Computed values

compound; space group; case; functional; remark; result
RuFeIr4; Pmmm; -; hybrid DFT (HSE06); doubtful: it includes the strain energy of another functional's geometry; formation energy -0.04 eV per atom
ordered Mg0.5Zn0.5Te; Pna2_1; (010) surface plane, 13.3 Å thick film; OFR2; -; calculated band gap 2.42 eV
CsCl-type neptunium monotelluride; -; (110) surface plane, 10.4 Å thick film; DFT (PBEsol); -; work function 3.34 eV
ordered ZnSe0.5Te0.5; Cm; neutral Li_i, 36-atom host supercell, chemical potentials taken from the elemental phases; SevenNet-l3i5 (machine-learned potential); -; formation energy -1.08 eV
IrTa; -; (101)-oriented film, approximately 11 Å thick, {210} in cubic notation; DFT (r2SCAN); -; work function 4.86 eV
ordered Zr0.75Ti0.25Te2; C2/m; neutral F_i, 24-atom supercell; HSE03; -; density of states within about 0.4 eV of the Fermi level 0.218 states/eV per atom
GaMnGe; I4/mmm; -; DFT (r2SCAN); -; "lattice constant a 4.008 Å; lattice constant c 11.78 Å"
Co3Fe; I4/mmm; (100) surface plane, 7.0 Å thick film; DFT (LDA); -; magnetic moment 1.88 μB per atom